Computed values

CsScGeBr3Cl3 [P1, no. 1]; DFT (PBEsol) (remark: without LO-TO splitting); ω_max(Γ) 298 cm⁻¹
WRu2Zn [Fm-3m, no. 225], at 10 GPa; DFT (r2SCAN); D(E) averaged from about 0.2 eV below to about 0.2 eV above EF 0.118 states/eV per atom
Zn2BN2Cl [C2/c]; DFT (PBEsol); E_form -0.6 eV per atom
CsLuCdBr6 [P312, no. 149]; DFT (PBEsol); average volume per atom 39 Å^3/atom
CsKC8N6 [Cm]; PET-MAD-S 1.6 (machine-learned potential); E_form 0.0 eV per atom
Sn3Ge4C [P3m1], at 6 GPa; hybrid DFT (HSE06); average volume per atom 22 Å^3/atom
Y3Sc2InN6 [P4/mmm, no. 123]; PET-MAD-S 1.6 (machine-learned potential); softest optical mode frequency at q = 0 (negative if unstable) 89.19 cm⁻¹
Li2CaMgBr4Cl2 [P1, no. 1]; hybrid DFT (HSE06); theoretical smallest direct gap 5.857 eV